First-principles data

Bi2Te2Se (010) surface in P21/m, 8.7 Å slab by PBEsol → γ_surf 0.28 J/m²
PdAu3Cu2In3 in P-62m, (10-10) surface, 19.8 Å film by PBEsol → work function φ 4.85 eV
Au2Zn3 in P-3m1, (11-20) surface, 8.6 Å film by GAM (remark: doubtful) → electronic density of states near the Fermi level (within about 0.2 eV) 0.312 states/eV per atom
GaAlBP3 in P3m1, germanium at the boron position (site 1 of 2), 1 of 6 replaced by optB88-vdW → calculated largest spacing between adjacent energy levels near the Fermi level 0.314 eV, calculated energy gap between occupied and unoccupied states 0.000 eV
EuFe2Si2 in I4/mmm, lanthanum at the europium position, 1 of 5 replaced by r2SCAN (remark: doubtful) → substitution energy -0.26 eV
Sr2AuCu3Sn4 in C222, Ca substituting for Sr, 1 in 6 by SevenNet-l3i5 (machine-learned potential) → substitution energy 0.22 eV
In3Al2P3Sb2 in R3m, (11-20) surface, 6.3 Å film by r2SCAN → γ_surf 0.62 J/m²
La2Pt6Zn in P-3m1 by PET-MAD-S 1.6 (machine-learned potential) → atomic volume 19.2 Å^3/atom